With DFT-r2SCAN, we obtain for an ordered alloy with Mg on 1 of 8 Al sites in AlN (P63mc) (wurtzite structure, neutral Al7MgN8 cell of symmetry P3m1, in tension along [0001], other stresses relaxed) a relative change in volume ΔV/V0 under 14.2% tensile strain of 10.4 %, a relative change in volume ΔV/V0 under 14.7% tensile strain of 10.9 %, a relative change in volume ΔV/V0 under 15% tensile strain of 11.1 % and a relative change in volume ΔV/V0 under 15.3% tensile strain of 11.5 %. Calculations on an ordered substitutional alloy with Sc occupying 1/2 of the Ga sites in gallium nitride (GaN) (P6_3mc) (wurtzite structure, neutral GaScN2 cell of symmetry P3m1, Sc fills whole (0001) planes, in shear on (10-10) along [-12-10], other stresses relaxed) with DFT-r2SCAN yield a relative volume change at 21% shear strain of -2.4 % and a relative volume change at 24.5% shear strain of -3.7 %. With DFT-r2SCAN, we obtain for tungsten disilicide (WSi2) (I4/mmm) (C11b structure, in tension along [110], other stresses relaxed) (remark: past the first instability in r2SCAN) a relative change in volume ΔV/V0 under 12.5% tensile strain of 9.9 %, a relative change in volume ΔV/V0 under 15% tensile strain of 12.0 %, a relative change in volume ΔV/V0 under 17.5% tensile strain of 14.1 %, a relative change in volume ΔV/V0 under 20% tensile strain of 16.2 %, a relative change in volume ΔV/V0 under 22.5% tensile strain of 18.3 % and a relative change in volume ΔV/V0 under 25% tensile strain of 20.5 %. With DFT-r2SCAN, we obtain for carbon (C) (Fd-3m) (under a constant hydrostatic tension of 2 GPa, in shear on (111) along [11-2], other stresses relaxed, stress and strain counted from the hydrostatic state) a relative volume change at 21% shear strain of 1.0 %, a relative volume change at 24.5% shear strain of 1.4 %, a relative volume change at 28% shear strain of 1.7 %, a relative volume change at 30.2% shear strain of 2.0 %, a relative volume change at 31.5% shear strain of 2.2 % and a relative volume change at 32.4% shear strain of 2.5 %.